Q: What does SevenNet-0 (machine-learned potential) give for Hf$_2$VC$_3$ in I4/mmm, tetragonal?
A: The elastic constant C$_{44}$ is 90.64 GPa, the Hill-averaged Poisson ratio is 0.303, the polycrystalline P-wave velocity is 6.311 km s⁻¹, the S-wave velocity of the polycrystalline material is 3.353 km s⁻¹ and the Debye temperature from elastic constants is 494.4 K.

Measurements on CaTiO3 (Pnma) find a band gap of 3.49 eV.
Q: What does r2SCANh give for orthorhombic calcium titanium oxide?
A: The calculated largest eigenvalue gap in the neighborhood of the Fermi level is 3.649 eV and the calculated energy separation between the highest filled and lowest empty states is 3.649 eV.